Si dangling bond (two O neighbors and one Si neighbor) near the interface between SiO2 and Si0.75Ge0.25(110) pseudomorphically strained to Si, 1.4 Å into the amorphous SiO2 from interface 1, total charge 0, reaction: Si-Cl + H2O → Si-OH + HCl
functional: HISS + transition-state theory with a kT/h prefactor
remark: one path at one site in one model; a higher saddle may be missing; not checked against measurements
log10 of the ZPE-corrected forward rate constant in s⁻¹ at 125 °C: -1.6
log10 of the ZPE-corrected forward rate constant in s⁻¹ at 400 °C: 4.5
log10(k_reverse [s⁻¹]) at 125 °C, incl. ZPE: -3.1
log10(k_reverse [s⁻¹]) at 400 °C, incl. ZPE: 3.7

an O vacancy near the interface of SiO2 on the polar faces of Al0.25Ga0.75N, 1.4 Å into the amorphous SiO2 from interface 1, the metal face, (0001), of Al0.25Ga0.75N against SiO2, total charge +1, reaction: H in the O vacancy → the vacancy + H on a nearby anion
functional: r2SCAN + transition-state theory with a kT/h prefactor
remark: one path at one site in one model; not checked against measurements
log10 of the ZPE-corrected forward rate constant in s⁻¹ at 125 °C: -22.7
log10 of the ZPE-corrected forward rate constant in s⁻¹ at 400 °C: -7.9

a Ge dangling bond (backed by two Si and one Ge) near the interface of SiO2 on relaxed Si0.5Ge0.5(001), 0.9 Å into the Si0.5Ge0.5 from interface 1, total charge 0, reaction: Ge• + H2S → Ge-SH + H
functional: HISS + transition-state theory with a kT/h prefactor
remark: one path at one site in one model; the released atom ends up bonded, not free; r2SCAN's zero-point terms may not suit the hybrids; not checked against measurements
log10 of the ZPE-corrected forward rate constant in s⁻¹ at 125 °C: 2.2
log10 of the ZPE-corrected forward rate constant in s⁻¹ at 400 °C: 6.8
log10(k_reverse [s⁻¹]) at 125 °C, incl. ZPE: 6.4
log10(k_reverse [s⁻¹]) at 400 °C, incl. ZPE: 9.3

regular Ga-O bond in the near-interface region of Al2SiO5 on the (0001) surface of GaN, 0.1 Å into the amorphous Al2SiO5 from interface 1, the Ga face, (0001), of GaN against Al2SiO5, total charge 0, reaction: Ga-O + H2 → Ga-H + H-O
functional: HISS + transition-state theory with a kT/h prefactor
remark: one path at one site in one model; not checked against measurements
log10 of the ZPE-corrected forward rate constant in s⁻¹ at 125 °C: -2.6
log10 of the ZPE-corrected forward rate constant in s⁻¹ at 400 °C: 3.9

O-vacancy defect near the interface between SiO2 and Si(110), 5.0 Å into the amorphous SiO2 from interface 1, total charge 0, reaction: Si-Si + a free H atom → Si• + H-Si, or a bridge of H
functional: RPBE + transition-state theory with a kT/h prefactor
remark: one path at one site in one model; not checked against measurements
log10 of the ZPE-corrected forward rate constant in s⁻¹ at 125 °C: 3.4
log10 of the ZPE-corrected forward rate constant in s⁻¹ at 400 °C: 7.5
log10(k_reverse [s⁻¹]) at 125 °C, incl. ZPE: -11.7
log10(k_reverse [s⁻¹]) at 400 °C, incl. ZPE: -1.4

normal As-As bond close to the interface between Al2O3 and the As-terminated In0.5Ga0.5As(001) surface, 1.2 Å into the In0.5Ga0.5As from interface 1, the upper As-terminated (001) face of In0.5Ga0.5As against Al2O3, total charge 0, reaction: among the atoms of As-As + NH3, a step that breaks As-Al, O-Al and N-H and forms As-H
functional: HISS + transition-state theory with a kT/h prefactor
remark: one path at one site in one model; a more direct path may be much lower; the reactants have a lower arrangement; not checked against measurements
log10 of the ZPE-corrected forward rate constant in s⁻¹ at 125 °C: -0.8
log10 of the ZPE-corrected forward rate constant in s⁻¹ at 400 °C: 5.0

a Si dangling bond (backed by two C and one O) near the interface of SiO2 on 3C-SiC(001), 0.8 Å into the 3C-SiC from interface 1, total charge +1, reaction: Si-H + H on an anion → bare Si + H2
functional: HSE06 + transition-state theory with a kT/h prefactor
remark: one path at one site in one model; a higher saddle may be missing; this method missed its lab check
log10 of the ZPE-corrected forward rate constant in s⁻¹ at 125 °C: -1.8
log10 of the ZPE-corrected forward rate constant in s⁻¹ at 400 °C: 4.5
log10(k_reverse [s⁻¹]) at 125 °C, incl. ZPE: -1.5
log10(k_reverse [s⁻¹]) at 400 °C, incl. ZPE: 4.6